O vacancy with 2 added F atoms near the amorphous HfO₂/amorphous InGa₃Zn₂O₈ interface, 1.0 Å into the a-HfO₂ from interface 1; HSE (remark: one site in one model; includes a wider rearrangement of the stack; a lower structure may be missing; not checked against measurements); E_b (positive = bound) vs. 2 isolated interstitial F atoms 4.0 Å into a-HfO₂, E_F at the VBM of a-InGa₃Zn₂O₈ 4.27 eV; binding energy (positive if bound) relative to 2 separate atoms of interstitial F 4.0 Å into the amorphous HfO₂, Fermi level at mid-gap of amorphous InGa₃Zn₂O₈ 2.19 eV